Computed values

When an O atom (in C3H7O; bonded to C, and to Si of the surface) of reacted acetone (turned into C3H7O (with H from the slab, on Si)) on Si(111) slab with every first-layer Si singly terminated by H (coverage 0.87 × 10¹⁴ cm⁻²) is calculated with r²SCAN on r²SCAN+rVV10 geometries (remark: other products may be lower), the Bader charge of O (ground state) is -1.39 e, the Bader charge of O (with the core hole, counting its charge) is -0.81 e and the adsorbate's gain of Bader electrons with the core hole (which overstates the charge transfer) is 0.21.
We ran LAK ΔSCF on r²SCAN geometries on an O atom (neighbours Ga at 1.87 Å (which has 4 O), Ga at 1.95 Å (4 O), Zn at 2.07 Å (4 O), Zn at 2.16 Å (4 O); 2.89 Å from the defect) at an O vacancy (charge +2; the missing O was bonded to 3 Zn; nearest metals Zn at 2.1 Å, Zn at 2.7 Å, Zn at 2.7 Å, Ga at 3.2 Å and Zn at 3.3 Å) in amorphous Ga-Zn oxide (Ga:Zn = 1:2) (remark: not checked against measurements; a learned potential made the glass; includes a lasting rearrangement of the glass; without the cell's charged background, about 0.2 eV higher per unit of positive charge) and found that its core-level O 1s binding-energy shift (relative to its element's mean in the defect-free film) is 0.69 eV.
We ran r²SCAN with half a core hole on an O atom (neighbours Ga at 1.79 Å (which has 4 O), Ga at 1.85 Å (4 O), In at 2.08 Å (6 O)) in InGaZnO4 (amorphous, low density, 4.75 g/cm³) (defect-free, melt-quenched sample 7, broadened by 1 eV, energy scale aligned to the experimental peak of ZnO) (remark: not checked against measurements; a learned potential made the glass) and found that its peak cross-section of the O K-edge absorption (1st of 2 peaks) is 1.11 Mb and its peak cross-section of the O K-edge absorption (2nd of 2 peaks) is 0.64 Mb.
When CH3NC(CH3)NC* + O* → CH2NC(CH3)NC* + OH* on Co(0001) is calculated with harmonic transition-state theory on RPBE//rev-vdW-DF2, the log10 of the forward rate constant in s⁻¹ (200 °C, per site at unit coverages) is -2.4, the log10 of the forward rate constant in s⁻¹ (300 °C, per site at unit coverages) is 0.2, the log10 of the forward rate constant in s⁻¹ (400 °C, per site at unit coverages) is 1.9 and the log10 of the backward rate constant in s⁻¹ (300 °C, per site at unit coverages) is 6.2.
We ran r2SCAN on the complex formed by nitrogen-site sulfur and aluminum-site silicon in AlN (aluminum nitride) (defect charge of 0) and found that its Bader charge of Al (one atom 5.9 Å from the defect's centre) is 2.40 e.
When anatase TiO2 with 1 Gd for Ti and 1 F for O in 16 formula units (lowest arrangement found, stress-free, space group Pm, the ideal anatase cell's axes a ≤ b) is calculated with PBEsol (remark: not checked against measurements; functionals give different space groups; the cell is polar, so this may be a frozen ferroelectric's response; includes local shifts around the defects), the ionic polarization from formal charges is 2.3 μC/cm².
We ran CCSD(T)//ωB97X-D3(BJ) on the ligand redistribution CuI(g) + SiH(CH3)3(g) → CuH(g) + SiI(CH3)3(g) (remark: not checked against measurements) and found that its reaction enthalpy at 298 K is 61.5 kJ/mol.
We ran rev-vdW-DF2 on r²SCAN+rVV10 geometries on the reaction Ge-O + CH3OH → Ge-OCH3 + H-O of one molecule with one Ge-O bond in a-GeO2 (one site chosen for a low-lying TS, d(Ge–O) = 1.77 Å, ∠Ge–O–Ge = 124°, 4 O on the attacked Ge, 2 Ge on the leaving O) (remark: barely checked against measurements; a learned potential made the glass; probably about 0.2 eV too low, to judge by coupled cluster on molecules) and found that its transition-state energy (relative to the free gas and the empty glass) is -0.18 eV.
We ran r2SCAN on migration of the argon interstitial in OsAl (space group Pm-3m, #221) (remark: not checked against measurements; the small cell strains the interstitial, raising its energy; the small cell strains the saddle, raising its energy) and found that its migration barrier for diffusion in three dimensions (without zero-point energy) is 0.48 eV and its migration barrier for diffusion in three dimensions (with zero-point energy) is 0.47 eV.
When Si on Al's site near the interface of Al2O3 on Si(001) (3.6 Å inside the a-Al2O3 layer, measured from interface 2 at the lower Si (001) face, site with 4 O neighbours) is calculated with TASK (remark: one site in one model; shallow levels aren't counted; includes a wider rearrangement of the stack), the stable charge across the gap of Si is 1 e.
We ran PBEsol on a single Rh adatom at an A step (with a square microfacet) of Pt(111) (remark: the same calculation in r2SCAN+rVV10 missed its lab check on barriers; functionals disagree on its spin) and found that its hopping barrier on the upper terrace is 0.206 eV, its hopping barrier along the step's foot is 0.937 eV, its barrier for descending the step by a hop, from its upper edge is 0.603 eV, its Ehrlich-Schwoebel barrier by a hop (descent saddle less terrace saddle) is 0.166 eV, its barrier for descending the step by exchange, from its upper edge is 0.213 eV and its Ehrlich-Schwoebel barrier by exchange (descent saddle less terrace saddle) is -0.224 eV.
We ran RPBE//rev-vdW-DF2 on the reaction H2O2* → OOH* + H* on Mo(110) precovered with 1.1 PhMe per nm² (1.75 nm² cell) (remark: only an estimate, as no saddle converged; a reactant or product has no intact minimum) and found that its energy of the transition state relative to the gas-phase reactant is -0.18 eV.
We ran B3LYP-D4/C-PCM on first TS, Si-Si cleavage of Si(OH)3-SiF3 (Si cluster) by HF2⁻, aq. (3 further explicit waters, etchant at 1 mol/L, associative path; at this point: Si-F forms) and found that its Si-Si distance (bond to the leaving group) is 2.347 Å, its magnitude of the imaginary frequency is 154 cm-1, its Si-F distance (forming bond) is 2.324 Å and its angle between the forming bond and the bond to the leaving group is 175 degrees.
When a near-interface V_Ga at SiO2/GaN(1-100) (depth 6.3 Å in GaN from interface 1, 4 N nearest neighbours) is calculated with r2SCAN (remark: one site in one model; the same calculation in HSE06 missed its lab check), the effective correlation energy U (charge -1) is 0.40 eV and the effective correlation energy U (charge -2) is 0.47 eV.
We ran r²SCAN+rVV10 on the band of the O-C stretch of CH3 bonded to O (mixed with the Si-O stretch of O bonded to Hf and Si; the 3rd highest in wavenumber of 3 such; 2 modes per cell) at the reacting site before the step O-H* + O-Hf(OMe)3* → (O)2Hf(OMe)2* + MeOH (earlier: Hf(OMe)4 monomer binds at O-H and loses OMe as MeOH) on SiO2 (amorphous, surface OH: 4.1 nm⁻²) (lateral cell size 1.5 nm²) (remark: such values missed their lab check in r2SCAN+rVV10; one small patch, and a learned potential made the glass) and found that its harmonic wavenumber of the band's lowest mode is 1035 cm-1 and its harmonic wavenumber of the band's highest mode is 1048 cm-1.
We ran r²SCAN+rVV10 on a surface Zn atom (bonded to 3 O, and to N of the adsorbate; 1.4 Å below the adsorbate-free surface's top heavy atom) beside intact adsorbed pyridine on (0001)-oriented wurtzite-phase ZnO, surface-hydroxylated to 5.6 bridging OH groups/nm² (coverage 0.92 × 10¹⁴ cm⁻²) (remark: the slab has an unscreened polarization field; a bond of the surface opens) and found that its shortest bond length Zn-O is 1.93 Å, its longest bond length Zn-O is 1.95 Å and its bond length Zn-N (to the adsorbate) is 2.12 Å.
When the complex formed by tin-site sodium and tin-site yttrium in α-tin monoxide (defect charge of 0) is calculated with r2SCAN, the Bader charge of O (mean over 2 atoms 1.5 Å from the defect's centre) is -1.36 e, the Bader charge of O (mean over 4 atoms 3.1 Å from the defect's centre) is -1.34 e, the Bader charge of Sn (mean over 4 atoms 3.2 Å from the defect's centre) is 1.32 e, the Bader charge of Sn (one atom 4.1 Å from the defect's centre) is 1.33 e, the Bader charge of Sn (one atom 4.2 Å from the defect's centre) is 1.32 e and the Bader charge of Sn (one atom 4.8 Å from the defect's centre) is 1.29 e.
When the etch step Br2(g) → Br (on 1 O) + Br (on 1 W) (Br2 breaking its Br-Br bond) on WO3(001) (monoclinic phase, bare surface) (lateral cell area of 1.08 nm²) is calculated with r²SCAN+rVV10 (remark: not checked against measurements), the adsorption energy before reaction (negative if bound) is -0.60 eV and the reaction energy (from the separated reactants to the product) is 0.61 eV.
When a Zn atom (bonded to 3 O at 1.99 to 2.12 Å and 1 Zn at 2.48 Å; 2.0 Å from the defect's centre; 7.3 Å into the amorphous In3GaZn2O8 from the other interface) at an O vacancy (charge 0; 6.8 Å into the amorphous In3GaZn2O8 from the interface) in a stack of bilayer of a-Al2O3 on top of a-In3GaZn2O8 is calculated with r²SCAN ΔSCF on HSE06 geometries (remark: atoms' shifts narrowly missed their lab check; one small model of the interface; includes a wider rearrangement of the stack; atoms move off their sites), the core-level Zn 2p binding-energy shift (relative to the same atom without the defect) is -0.58 eV.
When a (001)-oriented ferroelectric Hf0.5Zr0.5O2 film (Pca2_1) sandwiched between short-circuited HfN(001) electrodes (ordered alloy, 8 cation layers thick, HfN (NaCl structure) strained to the film's in-plane lattice, single-domain state, abrupt interfaces, polarization zero at cubic fluorite) is calculated with RPBE on r²SCAN+rVV10 geometries (remark: not checked against measurements; the film became distorted at an interface), the out-of-plane electric field in the film (negative if it opposes the polarization) is -5.1 MV/cm.
When an isolated 1.13 nm thick (112) slab of NbAs (niobium arsenide) (space group I41md, #109) (asymmetric slab of 10 atomic layers, ordered H adlayer of 3.2 atoms/nm² on the Nb-terminated top surface, T = 300 K, transport along [1-10]) is calculated with r2SCAN (remark: not checked against measurements; magnetic here, unlike the bulk, perhaps spuriously; functionals differ widely on its moments; very sensitive to the Fermi level), the ballistic conductance per width (Fermi level shifted by -0.2 eV) is 1.75 G₀/nm, the ballistic conductance per width (Fermi level shifted by -0.1 eV) is 0.965 G₀/nm, the ballistic conductance per width (Fermi level shifted by +0.1 eV) is 1.71 G₀/nm and the ballistic conductance per width (Fermi level shifted by +0.2 eV) is 2.73 G₀/nm.
When the gas-phase abstraction Rh(EtCp)(cod) + H → Rh(cyclo[C(CH2CH2)CHCHCHCH])(cod) + H2 (cod: 1,5-cyclooctadiene) is calculated with ωB97X-D3(BJ), the C-H distance (reacting bond in the first reactant) is 1.10 Å, the C-H Mayer bond order (reacting bond in the first reactant) is 0.97, the Hirshfeld charge on the Rh in the first reactant is 0.35 e and the Hirshfeld charge on the C at the reaction site in the first reactant is -0.12 e.
When Sc on Hf's site next to W on Hf's site in monoclinic HfO2 (space group P21/c) (charge +1, atom: Sc with 7 O at 2.04 to 2.30 Å, part of the defect) is calculated with HSE06 ΔSCF on r²SCAN geometries (remark: such values missed their lab check, which had only other elements), the core-level Sc 2p binding-energy shift (relative to Sc on Hf's site at charge -1) is 0.61 eV.
We ran r²SCAN+rVV10//rev-vdW-DF2 on CF3CCHC(CF2)O* → CF2CCHC(CF2)O* + F*, Al/Cu-terminated θ-CuAl2(101) (remark: not checked against measurements) and found that its reaction energy (each species adsorbed separately) is -1.23 eV.